DFT results

Calculations on an O atom (bonded to 2 Ga and 2 Zn; to 1 In, 1 Ga and 2 Zn without the defect; 2.13 Å from the defect) at an O vacancy (charge +2; the missing O was bonded to 2 Ga and 1 Zn; nearest metals Zn at 1.6 Å, Ga at 2.3 Å, Ga at 2.3 Å, Ga at 2.6 Å and Ga at 3.2 Å) in amorphous InGaZnO₄ (a-InGaZnO₄) with LAK on r2SCAN geometries (remark: such values missed their lab check; a learned potential made the glass; the sign means little, as η is near 1) yield a quadrupole coupling C_Q of ¹⁷O of -2.55 MHz.